* rhombohedral Lu₂Mn₃Fe in R3̄m, rhombohedral: SevenNet-0 (machine-learned potential) formation energy -0.06 eV per atom